First-principles data

Within DFT-PBEsol, tetragonal W2Si (I4/mcm) is found to have a ρ × λ parallel to the c axis of 6.315 10⁻¹⁶ Ω m².
SrCoF6 (R-3m) was studied in DFT-r2SCAN, where its V/N equals 13 Å³ per atom.
monoclinic LiSeO3F (C2/m) was studied in HSE06+D3(BJ), where its calculated smallest direct gap equals 6.112 eV.
monoclinic ordered Sc0.5Al0.25Ga0.25N (C2/m) was studied in DFT (LDA), where its calculated smallest direct gap equals 1.559 eV.